With r2SCAN ΔSCF on r2SCAN+rVV10 geometries, we obtain for a surface O atom (bonded to Si, and to W of the adsorbate; 1.1 Å below the adsorbate-free surface's top heavy atom) beside intact adsorbed WF6 on amorphous Si2N2O with 1.7 NH2, 3.4 OH and 3.4 NH per nm² (coverage 0.85 per nm²) (remark: its lab check passed, but had no case like this; one small patch, and a learned potential made the glass; the surface is metastable, as it has a lower form; a bond of the surface opens) a BE(O 1s) relative to E_vac of the surface prior to adsorption (single-line experimental calibration) of 536.60 eV, a XPS chemical shift of O 1s from the substrate component of 0.25 eV, an initial-state O 1s chemical shift referenced to the substrate signal of 0.58 eV and a final-state term of ΔEB(O 1s) relative to the substrate peak of -0.33 eV.

With DFT-PBEsol, we obtain for randomly placed S atoms on Al sites in CuAl2 [I4/mcm] (6.2 per 100 lattice sites, or 9% of the Al sites) (remark: many defects may have changed form on relaxing) a r.m.s. atomic displacement √⟨u²⟩ relative to the lattice sites of 0.27 Å and a maximum principal strain of any cell against the equal-volume ideal crystal, uncertainty up to 2 percentage points of 0.9 %.

With r2SCAN+rVV10, we obtain for the etch step SF6(g) → F (on 1 W) + SF5 (on 1 O) (SF6 breaking its S-F bond) on m-WO3(001), clean surface (1.08 nm² slab cell) (remark: not checked against measurements) a ΔE_ads before reaction (negative if bound) of -0.48 eV, an E(product) − E(separated reactants) of -0.39 eV and a ΔE of the same dissociation (separated reactants → most stable product found, not necessarily bonded as written) of -0.56 eV.

With r2SCAN molecular dynamics, we obtain for the recoil ejection of HfCl from the surface of amorphous HfO2 with 6.7 OH per nm², then modified (OH replaced by Cl: 0.8 per nm²) (kick along the outward normal to the group HfCl as a whole, which has 6 Hf-O bonds to the surface and whose Hf lies 2.19 Å below the highest atom, 1.19 nm² cell at 0 K, one trajectory after a recoil of 14.72 eV, the departing fragment being the kicked atoms with any ligands that hung on them, less any that have broken away) (remark: may be off, as the trajectory didn't conserve energy well; a learned potential made the glass) a magnetization inside the outgoing fragment's atomic spheres at 14.8 fs of 0.00 μB, a magnetization inside the outgoing fragment's atomic spheres at 29.8 fs of 0.00 μB, a magnetization inside the outgoing fragment's atomic spheres at 47.8 fs of 0.00 μB, a magnetization inside the outgoing fragment's atomic spheres at 68.8 fs of 0.00 μB, a magnetization inside the outgoing fragment's atomic spheres at 88.3 fs of 0.00 μB and a magnetization inside the outgoing fragment's atomic spheres at 116.8 fs of 0.00 μB.

With RPBE//rev-vdW-DF2, we obtain for the reaction C2H5* → CH3CH* + H* on Al-terminated D023-ZrAl3(110) (remark: not checked against measurements) a reaction energy E_rxn, non-interacting separate adsorbates of 0.02 eV.

With PBE0-D3(BJ)//ωB97X-D3(BJ), we obtain for the gas-phase protolysis Ga(CH3)2(OH) + H2O → Ga(CH3)(OH)2 + CH4 (remark: the same calculation in ωB97M-V missed its lab check on activation energies) an enthalpy barrier at 298 K with respect to the free reactants on the singlet potential energy surface of 46.3 kJ mol⁻¹.

With DFT (r2SCAN), we obtain for an O atom (bonded to 1 In and 2 Ga; 2.08 Å from the defect) at an O vacancy holding two H (charge +2; as one H on metal and a hydroxyl; the missing O was bonded to 2 In and 1 Ga; nearest metals Ga at 1.8 Å, In at 2.3 Å, In at 2.9 Å, In at 3.7 Å and Ga at 3.7 Å) in non-crystalline In-Ga oxide of metal composition In:Ga = 1:1 (remark: such values missed their lab check; a learned potential made the glass; the sign means little, as η is near 1) a ¹⁷O C_Q of 3.41 MHz and a ηQ of 0.98.

With rev-vdW-DF2, we obtain for the band of the rock of NH2 bonded to Al (mixed with the Al-N stretch of NH2 bonded to Al; 2 modes per cell) at the reacting site after the step N-H* + MoO2Cl2 → N-MoO2Cl* + HCl on NH2/H-terminated AlN(10-10) (one NH2 on each surface Al, one H on each surface N) (0.9 nm² per periodic cell) (remark: not checked against measurements; the product may have lower forms) an IR intensity per cell with the field normal to the surface of 14 km/mol.

With rev-vdW-DF2, we obtain for CO on clean RuO2(110) (adsorbed without dissociation, 0.85/nm²) a min. d(C–Ru), adsorbate C to surface Ru of 1.90 Å.

Calculations on a complex of Si on the Ga site and O on the As site (Si_Ga–O_As) in gallium(III) arsenide (charge -1, spin 1/2, about Cs symmetry, nucleus: Si with 1 O at 1.60 Å and 3 As at 2.37 to 2.50 Å, part of the defect, 3.8 Å from the atom with the most spin) with r2SCAN on HSE06 geometries (remark: this charge is never the stable one) yield an integrated spin magnetization in the atom's Voronoi volume of 0.002 electrons.

With r2SCAN + Landauer transport, we obtain for silicon at the Σ13 (510) symmetric tilt boundary about the [001] axis in fcc aluminum (substitutional solute on the Al site, 2.46 atoms nm⁻²) (remark: this method missed its lab check on pure metals' clean boundaries; may not be converged) a change in specific resistance relative to the clean grain boundary of -0.016 fΩ m², an area-normalized resistance of 0.282 fΩ m², an average electron reflection coefficient of 29.1 % and a Landauer conductance per unit area of 1.033 ×10¹⁵ S/m².

Calculations on the reaction Rh(Me-amd)(CO)2* → Rh(CO)2* + Me-amd* on Rh(111) precovered with 15.9 Zn per nm² (1.57 nm² cell, Me-amd: N,N'-dimethylacetamidinate) with rev-vdW-DF2 (remark: this method missed its lab check on clean surfaces' barriers; the saddle is mainly another motion than the bond's breaking) yield an intrinsic activation energy of the surface step, from the adsorbed reactant of 0.20 eV, a TS energy vs. gas-phase reactant of -1.12 eV and a transition-state destabilisation relative to the clean surface, both energies referenced to the gas (positive = less stable) of 2.17 eV.

With ωB97X-D3(BJ), we obtain for the exit-channel complex of the gas-phase WOF4 + GeH4 → WH(O)F3 + GeH3F ligand exchange (calculated as a singlet) a Ge–F distance (bond formed in the reaction) of 1.80 Å and a Mayer bond order of the new Ge–F bond made by the reaction of 0.72.

With DFT (r2SCAN), we obtain for an excess Bi atom in non-crystalline Ti35Al15N50 (geometry-optimized from the largest cavities, site average) (remark: not checked against measurements; a learned potential made the glass; the glass settled further at some sites) an E_sol (ref. bulk Bi) of 1.86 eV.

With r2SCAN+rVV10//rev-vdW-DF2, we obtain for the elementary step CH3CH2I* → CH3CHI* + H* over Mo(110) in the presence of 1.7 adsorbed PhEt molecules per nm² (1.75 nm² cell, PhEt: ethylbenzene) (remark: the same calculation in rev-vdW-DF2 missed its lab check on clean surfaces' barriers; the barrier may be far too high, as the path may not begin at the reactant's lowest pose; the layer rearranges into a higher form than its reference, and a lower one may exist; the search may have missed a lower arrangement of the layer; the path may rise further; only an estimate, as no saddle converged; further bonds break past the saddle; the top lies below the separated reactants or products) an intrinsic activation energy of the surface step, from the adsorbed reactant of 0.52 eV.

Calculations on wurtzite GaN with Sr on 8.33% of the cation sites and Hf on 8.33% of the cation sites (stress-free, one quasi-random Ga40Sr4Hf4N48 cell) with r2SCAN+rVV10 (remark: not checked against measurements) yield a thickness-extensional coupling factor squared, k_t² of 2.5 %.

Calculations on the gas-phase dissociative ionization e⁻ + AsMe2(NHtBu) → AsMe2 + NHtBu⁺ (rearranged) + 2 e⁻ with B2GP-PLYP-D3(BJ)//ωB97X-D3(BJ) (remark: not checked against measurements) yield an Eth (thermochemical, 0 K) of 7.64 eV.

Calculations on a Cr substitutional (Cr_Ge) in germanium (at the measured lattice, charge -1, spin 3/2, about C3v symmetry, nucleus: Ge with 4 Ge at 2.42 to 2.45 Å, 4.12 Å from the atom with the most spin, mean of 3 alike) with DD-PBE0 on HSE06 geometries (remark: may be spin-contaminated; sensitive to the k-mesh) yield an integrated spin magnetization in the atom's Voronoi volume of 0.013 electrons.

With PBEsol on r2SCAN+rVV10 geometries, we obtain for SrTiO3 (perovskite, 8 f.u. cell, 4 Ca in place of Sr) ((111)-oriented film, +2% biaxial epitaxial strain, one SQS supercell, P1 symmetry, apc ≤ bpc ≤ cpc) (remark: not checked against measurements) an a-axis Born effective charge averaged over the Ti atoms of 6.68 e, an average Born dynamical charge of Ti along b of 6.41 e, a Born effective charge along c averaged over all Ti ions of 5.63 e, an a-axis Born effective charge averaged over the O atoms of -3.07 e, an average Born dynamical charge of O along b of -2.99 e and a Born effective charge along c averaged over all O ions of -2.73 e.

With a mean-field microkinetic model on RPBE//rev-vdW-DF2 (worse than guessing on published processes), we obtain for the thermal ALD cycle NiCl2 → purge → Al(CH3)3 → purge → H2 → purge for NiAl on the Al-terminated (100) surface of NiAl (doses: 10 Pa for 2 s then 100 Pa for 10 s then 100 Pa for 10 s, with 5 s purges) (remark: this model missed its lab check; growth may be false or begin too cold, as the functionals may put it too far downhill; growth from the precursor alone may be false; saturation is unsure, as dense layers rebuild the surface; self-limited growth, off the film's composition; not yet steady) a net growth per cycle (GPC) of Al at 100 °C of 0.00 atoms/nm² and a net growth per cycle (GPC) of Ni at 100 °C of 1.0 atoms/nm².

With r2SCAN+rVV10//rev-vdW-DF2, we obtain for the reaction CC(O)CO* → CC(C)O* + O* on Ir(100) (remark: not checked against measurements) a reaction energy E_rxn, non-interacting separate adsorbates of 0.26 eV.

With r2SCAN+rVV10, we obtain for a single Mn adatom on Ta(110) under 3% of biaxial tension a distance to the closest Ta atom at the energetically most favorable site of 2.64 Å, an adsorption height at the most stable site, measured from the clean surface's topmost atom of 1.94 Å, a Bader charge in the most favourable adsorption site of -0.06 e and a Hirshfeld spin moment (absolute value) of the adsorbed atom at its global-minimum adsorption site of 4.13 μB.

With HSE06 on r2SCAN geometries, we obtain for copper on the gallium sublattice at the Sb-core 90° Shockley partial dislocation in gallium(III) antimonide [F-43m, cubic] (Burgers vector 1/6⟨112⟩, line along ⟨110⟩, glide plane (111), core structure: glide set, with the double-period reconstruction, one defect per 17.3 Å of line) (remark: not checked against measurements; an electronic state is unsure) a stable q (core site, EF − EV = Eg/2) of -2 e, a thermodynamically stable defect charge state in bulk, midgap Fermi level of -2 e, a (0/-1) transition level above the bulk valence band maximum for the defect in bulk material of 0.07 eV and a (-1/-2) transition level above the bulk valence band maximum for the defect in bulk material of 0.18 eV.

With DFT (r2SCAN), we obtain for a Ga atom (bonded to 4 O at 1.84 to 1.93 Å) in amorphous In-Ga-Zn oxide (In:Ga:Zn = 2:1:2) (defect-free, quenched sample 5) (remark: such values missed their lab check; a learned potential made the glass) a quadrupole interaction constant C_Q of the ⁷¹Ga nucleus of 17.4 MHz and a ηQ of 0.34.